Computed values

r2SCAN predicts that alpha-Zr has a reflectivity (450 nm) of 62 %, a reflectivity (550 nm) of 65 %, a reflectivity (633 nm) of 63 % and a reflectivity (650 nm) of 63 %.
r2SCAN gives IrPtSi2 in Pmc2_1, no. 26 a reflectivity (450 nm) of 44 %, a reflectivity (550 nm) of 42 %, a reflectivity (633 nm) of 40 % and a reflectivity (650 nm) of 40 %.
r2SCAN+rVV10 predicts that Ag2CuSiTe4 in I-4, no. 82 has a reflectivity (450 nm) of 27 %, a reflectivity (550 nm) of 25 %, a reflectivity (633 nm) of 24 % and a reflectivity (650 nm) of 25 %.
r2SCAN predicts that Ca2NiGa3 in Cm, no. 8 has a reflectivity (450 nm) of 54 %, a reflectivity (550 nm) of 57 %, a reflectivity (633 nm) of 55 % and a reflectivity (650 nm) of 55 %.
r2SCAN gives LaMgSn6 in P4/mmm a reflectivity (450 nm) of 69 %, a reflectivity (550 nm) of 72 %, a reflectivity (633 nm) of 73 % and a reflectivity (650 nm) of 73 %.
r2SCAN predicts that L10 PtHg has a reflectivity (450 nm) of 48 %, a reflectivity (550 nm) of 50 %, a reflectivity (633 nm) of 56 % and a reflectivity (650 nm) of 56 %.
r2SCAN gives Mg5Au2Bi2 in Cmce, no. 64 a reflectivity (450 nm) of 69 %, a reflectivity (550 nm) of 71 %, a reflectivity (633 nm) of 67 % and a reflectivity (650 nm) of 67 %.
r2SCAN predicts that V5Fe4Ru in P4/mmm, no. 123 has a reflectivity (450 nm) of 54 %, a reflectivity (550 nm) of 50 %, a reflectivity (633 nm) of 51 % and a reflectivity (650 nm) of 51 %.
r2SCAN gives YOsPO in P4/nmm a reflectivity (450 nm) of 37 %, a reflectivity (550 nm) of 43 %, a reflectivity (633 nm) of 40 % and a reflectivity (650 nm) of 39 %.
r2SCAN predicts that SrCa2Zn2 in Cmmm, no. 65 has a reflectivity (450 nm) of 65 %, a reflectivity (550 nm) of 71 %, a reflectivity (633 nm) of 76 % and a reflectivity (650 nm) of 77 %.
r2SCAN gives Hf3PdC in Cmcm, no. 63 a reflectivity (450 nm) of 44 %, a reflectivity (550 nm) of 53 %, a reflectivity (633 nm) of 56 % and a reflectivity (650 nm) of 56 %.
r2SCAN predicts that CaAlGe in Pnma, no. 62 has a reflectivity (450 nm) of 51 %, a reflectivity (550 nm) of 47 %, a reflectivity (633 nm) of 47 % and a reflectivity (650 nm) of 48 %.